Task: estimate the r2SCAN result for RuB₂ deposited on Si (110).
Answer: interface energy 0.91 J/m²

Q: What does r2SCAN give for YCu₂ deposited on 3C-SiC (110)?
A: The interface energy is 1.59 J/m².

Q: What does r2SCAN give for IrSn on BeTe(001)?
A: The interface energy is 0.82 J/m².

Q: What does r2SCAN give for ZrCr₂ deposited on c-BN (001)?
A: The interface energy is 3.23 J/m².

Task: estimate the r2SCAN result for ScNi₂Ga deposited on c-BN (001).
Answer: interface energy 2.86 J/m²

Q: What does r2SCAN give for TiAl deposited on ZnO (0001)?
A: The interface energy is -4.91 J/m².

Q: What does r2SCAN give for WB2 on GaN(10-10)?
A: The interface energy is 1.95 J/m².

Task: estimate the r2SCAN result for InBi deposited on β-Ga₂O₃ (001).
Answer: interface energy 1.06 J/m²